DFT results

PBEsol on HSE06 geometries predicts that a S_{C}-Vac_{Si} pair in 4H-CSi (4H polytype, charge -1, spin 1/2, on the hexagonal site of C and the quasi-cubic site of Si, about C1 symmetry, nucleus: C with 4 Si at 1.88 to 1.90 Å, 2.9 Å from the atom with the most spin) has a carbon-13 contact hyperfine coupling of 15.1 MHz, a dipolar ¹³C hyperfine coupling constant T (A∥ = a_iso + 2T) of 4.49 MHz and a Voronoi spin population of the atom of 0.043 electrons.
PBEsol on HSE06 geometries predicts that Ni_{C} in C (Fd-3m) (charge 0, spin 1, about C3v symmetry, nucleus: C with 4 C at 1.51 to 1.55 Å, 2.61 Å from the atom with the most spin, mean of 3 alike) has a carbon-13 contact hyperfine coupling of 3.26 MHz, a dipolar ¹³C hyperfine coupling constant T (A∥ = a_iso + 2T) of 0.89 MHz and a Voronoi spin population of the atom of 0.011 electrons.
hybrid DFT (HSE06) predicts that C on B's site next to Mg on B's site in h-BN (P63/mmc) (at the measured lattice, charge +1, spin 1/2, about C1 symmetry, nucleus: C with 3 N at 1.31 to 1.40 Å, part of the defect, 4.02 Å from the atom with the most spin) has a carbon-13 contact hyperfine coupling of -0.01 MHz, a dipolar ¹³C hyperfine coupling constant T (A∥ = a_iso + 2T) of -0.48 MHz and a Voronoi spin population of the atom of -0.001 electrons.
r²SCAN on HSE06 geometries predicts that C on O's site next to W on Hf's site in monoclinic HfO2 (P21/c) (charge -1, spin 1/2, on the O site with 4 Hf at a mean 2.20 Å, about C1 symmetry, nucleus: C with 1 W at 1.85 Å and 3 Hf at 2.26 to 2.32 Å, part of the defect, 1.85 Å from the atom with the most spin) (remark: in a test radical the isotropic part was over 25% off the all-electron value) has a carbon-13 contact hyperfine coupling of -13.0 MHz and a dipolar ¹³C hyperfine coupling constant T (A∥ = a_iso + 2T) of 3.81 MHz.
PBEsol on HSE06 geometries predicts that C on O's site next to La on Zr's site in HfZrO4 (Pc) (polar orthorhombic phase, Hf and Zr in alternate (001) planes, charge 0, spin 1/2, on the O site with 1 Hf and 2 Zr at a mean 2.11 Å, about C1 symmetry, nucleus: C with 1 O at 1.44 Å, 1 Hf at 2.16 Å, 2 Zr at 2.18 to 2.88 Å and 1 La at 2.53 Å, part of the defect and with the most spin) has a carbon-13 contact hyperfine coupling of 48.5 MHz, a dipolar ¹³C hyperfine coupling constant T (A∥ = a_iso + 2T) of 55.7 MHz and a Voronoi spin population of the atom of 0.621 electrons.
PBEsol on HSE06 geometries gives a C_{N}-C_{N} pair in wurtzite AlN (P63mc) (charge +3, spin 1/2, about Cs symmetry, nucleus: C with 1 C at 1.34 Å and 2 Al at 2.05 to 2.24 Å, part of the defect and with the most spin) a carbon-13 contact hyperfine coupling of 16.9 MHz, a dipolar ¹³C hyperfine coupling constant T (A∥ = a_iso + 2T) of 27.6 MHz and a Voronoi spin population of the atom of 0.306 electrons.
hybrid DFT (HSE06) gives a C_{Si}-Ge_{Si} pair in beta-N4Si3 (charge +1, spin 1/2, about C1 symmetry, nucleus: C with 3 N at 1.38 to 1.40 Å, part of the defect, 2.55 Å from the atom with the most spin) a carbon-13 contact hyperfine coupling of 0.23 MHz, a dipolar ¹³C hyperfine coupling constant T (A∥ = a_iso + 2T) of 0.82 MHz and a Voronoi spin population of the atom of -0.001 electrons.